baddeleyite-type HfO2, oxygen divacancy, 4-fold Hf-coordinated O site (mean distance 2.20 Å) and 4-fold Hf-coordinated O site (mean distance 2.20 Å), total magnetic moment 0 μB for q = 0 and 1 μB for q = -1, metastable configuration for q = 0 by r²SCAN (remark: the host also self-traps holes; such values missed their lab check) → emission FWHM at 0 K for hole capture in charge state -1 0.43 eV
hydroxyl-free, siloxane-reconstructed α-quartz SiO2(0001) surface, Cl atom (bonded to Si of the surface) of the adsorbed product of the step HfCl4 → HfCl3* + Cl*, adsorbate coverage of 0.70 per nm² by r2SCAN+rVV10 (remark: the product may have lower forms) → interatomic distance of the Cl-Si bond (adsorbate to substrate) 2.03 Å, vertical position with respect to the top non-H surface atom prior to adsorption 0.7 Å